Calculated properties

Q: What does optB88-vdW give for Nb on the Hf site in cubic HfSb (P213, cubic) (sublattice concentration 1/16)?
A: The D(E) averaged from about 0.4 eV below to about 0.4 eV above E_F is 0.415 states/eV per atom.

Task: estimate the DFT (r2SCAN) result for orthorhombic Pd5Cu3 (Cmmm, orthorhombic).
Answer: D(E) averaged from about 0.4 eV below to about 0.4 eV above E_F 0.840 states/eV per atom

Q: What does rev-vdW-DF2 give for Zr substituting for La (6-fold site) in La3Al2 (P4/mbm) (1 in 18)?
A: The D(E) averaged from about 0.4 eV below to about 0.4 eV above E_F is 1.308 states/eV per atom.

Q: What does GAM give for a neutral vanadium-on-Si antisite (next to 2 Hf, 2 Si, 2 Ti and 2 V) in triclinic HfTi2VSi8 (P1, triclinic) (36-atom supercell)?
A: The D(E) averaged from about 0.4 eV below to about 0.4 eV above E_F is 0.445 states/eV per atom.

Task: estimate the DFT (PBEsol) result for orthorhombic La4Pt3Au (Pmm2, orthorhombic).
Answer: D(E) averaged from about 0.4 eV below to about 0.4 eV above E_F 0.754 states/eV per atom

Q: What does DFT (r2SCAN) give for Ge on the Au site in L10 AuCu (P4/mmm, tetragonal) (sublattice concentration 1/16)?
A: The D(E) averaged from about 0.4 eV below to about 0.4 eV above E_F is 0.283 states/eV per atom.

Q: What does DFT (r2SCAN) give for monoclinic Ta7NbC8 (P2/m, monoclinic)?
A: The D(E) averaged from about 0.4 eV below to about 0.4 eV above E_F is 0.306 states/eV per atom.

Task: estimate the DFT (PBEsol) result for monoclinic Ga8Al2N4As3P3 (Pm, monoclinic).
Answer: D(E) averaged from about 0.4 eV below to about 0.4 eV above E_F 0.094 states/eV per atom and energy relative to the composition-weighted average of Ga4AlN2P3 and Ga4AlN2As3 in their R3m forms 4.269 meV/atom

Task: estimate the DFT (r2SCAN) result for trigonal In3Au3PdSn2 (P3m1, trigonal).
Answer: D(E) averaged from about 0.4 eV below to about 0.4 eV above E_F 0.333 states/eV per atom

Q: What does hybrid DFT (HSE06) give for Nb on the Ta site in rhombohedral Ta3W2Mo3 (R-3m, rhombohedral) (sublattice concentration 1/12)?
A: The D(E) averaged from about 0.4 eV below to about 0.4 eV above E_F is 0.466 states/eV per atom.

Q: What does SOGGA give for Zr6NO (P-31c)?
A: The D(E) averaged from about 0.4 eV below to about 0.4 eV above E_F is 0.709 states/eV per atom.

Q: What does DFT (PBEsol) give for Li on the Ti site in H-phase Ti2AlN (sublattice concentration 1/16)?
A: The D(E) averaged from about 0.4 eV below to about 0.4 eV above E_F is 0.426 states/eV per atom.

Task: estimate the DFT (r2SCAN) result for a neutral Al vacancy (site 2 of 3) in triclinic CaAl3Ge (P1, triclinic) (25-atom supercell).
Answer: D(E) averaged from about 0.4 eV below to about 0.4 eV above E_F 0.377 states/eV per atom

Q: What does DFT (PBEsol) give for Ni on the Fe site in delta-FeAl3Si2 (Pbcn, orthorhombic) (sublattice concentration 1/4)?
A: The D(E) averaged from about 0.4 eV below to about 0.4 eV above E_F is 0.240 states/eV per atom.

Q: What does r2SCAN+rVV10 give for C substituting for B in FeNiB (Pnma) (1 in 8)?
A: The D(E) averaged from about 0.4 eV below to about 0.4 eV above E_F is 0.419 states/eV per atom, the spin polarization ratio near the Fermi energy is -50.17 %, the net spin magnetization integrated over the cell is 21.98 μ_B and the highest spin moment of any atom is 2.699 μ_B.

Task: estimate the hybrid DFT (HSE06) result for Ga substituting for Ni in PdNiGe (P4/nmm) (25% Ga).
Answer: D(E) averaged from about 0.4 eV below to about 0.4 eV above E_F 0.361 states/eV per atom

Task: estimate the DFT (r2SCAN) result for orthorhombic Pt6Ni5P (Immm, orthorhombic).
Answer: D(E) averaged from about 0.4 eV below to about 0.4 eV above E_F 0.948 states/eV per atom, spin polarization ratio near the Fermi energy -61.77 % and highest spin moment of any atom 0.937 μ_B

Task: estimate the DFT (PBEsol) result for C substituting for P in CaRhP (P213) (1 in 8).
Answer: D(E) averaged from about 0.4 eV below to about 0.4 eV above E_F 0.379 states/eV per atom

Task: estimate the DFT (PBEsol) result for HfZrTi2Cu4Si8 (I4mm).
Answer: D(E) averaged from about 0.4 eV below to about 0.4 eV above E_F 0.399 states/eV per atom and energy relative to the composition-weighted average of ZrTiCu2Si4 and HfTiCu2Si4 in their P4mm forms 0.073 meV/atom

Q: What does DFT (r2SCAN) give for Ti substituting for Cu in CuO (P42/mmc) (1 in 16)?
A: The D(E) averaged from about 0.4 eV below to about 0.4 eV above E_F is 0.244 states/eV per atom, the spin polarization ratio near the Fermi energy is -32.70 % and the highest spin moment of any atom is 0.568 μ_B.

Task: estimate the DFT (PBEsol) result for Sc substituting for Ti (site 2 of 3) in TiCu2Al (P4mm) (1 in 12).
Answer: D(E) averaged from about 0.4 eV below to about 0.4 eV above E_F 0.495 states/eV per atom

Q: What does MGGAC give for a neutral Sr vacancy in tetragonal SrPt4Ga2 (P42/mnm, tetragonal) (28-atom supercell)?
A: The D(E) averaged from about 0.4 eV below to about 0.4 eV above E_F is 0.345 states/eV per atom.

Task: estimate the DFT (r2SCAN) result for a neutral Ti vacancy (14-fold site) in Ti6IrGe2 (P-62m) (27-atom cell).
Answer: D(E) averaged from about 0.4 eV below to about 0.4 eV above E_F 0.967 states/eV per atom

Task: estimate the DFT (r2SCAN) result for tetragonal TaMnGa2 (P4/mmm, tetragonal).
Answer: D(E) averaged from about 0.4 eV below to about 0.4 eV above E_F 0.438 states/eV per atom, spin polarization ratio near the Fermi energy -15.60 % and highest spin moment of any atom 3.614 μ_B

Q: What does DFT (r2SCAN) give for tetragonal Sc2Sn3Bi (I41/amd, tetragonal)?
A: The D(E) averaged from about 0.4 eV below to about 0.4 eV above E_F is 0.441 states/eV per atom.

Q: What does DFT (PBEsol) give for tetragonal YNi4As2 (P42/mnm, tetragonal)?
A: The D(E) averaged from about 0.4 eV below to about 0.4 eV above E_F is 0.739 states/eV per atom.

Q: What does DFT (r2SCAN) give for Cd substituting for Nb in AlB2-type NbB2 (P6/mmm) (1 in 8)?
A: The D(E) averaged from about 0.4 eV below to about 0.4 eV above E_F is 0.323 states/eV per atom.

Q: What does hybrid DFT (HSE06) give for Mo substituting for Ti in Ti2Co3Ni (R-3m) (1 in 8) (remark: doubtful: the cells may be in different spin or electronic states, so their differences needn't come from the stated change)?
A: The D(E) averaged from about 0.4 eV below to about 0.4 eV above E_F is 0.504 states/eV per atom.

Q: What does HISS give for a neutral Ta vacancy in orthorhombic TaNbNi (Fmmm, orthorhombic) (36-atom supercell)?
A: The D(E) averaged from about 0.4 eV below to about 0.4 eV above E_F is 0.674 states/eV per atom.

Task: estimate the mBEEF result for trigonal YPt6B2 (P-31m, trigonal).
Answer: D(E) averaged from about 0.4 eV below to about 0.4 eV above E_F 0.306 states/eV per atom

Q: What does GAM give for In on the Al site in trigonal Co2AlSi2 (P-3m1, trigonal) (sublattice concentration 1/9)?
A: The D(E) averaged from about 0.4 eV below to about 0.4 eV above E_F is 0.351 states/eV per atom.

Task: estimate the r2SCAN+rVV10 result for Te substituting for Se (site 6 of 6) in TiMo2Se6 (P3m1) (1 in 24).
Answer: D(E) averaged from about 0.4 eV below to about 0.4 eV above E_F 0.199 states/eV per atom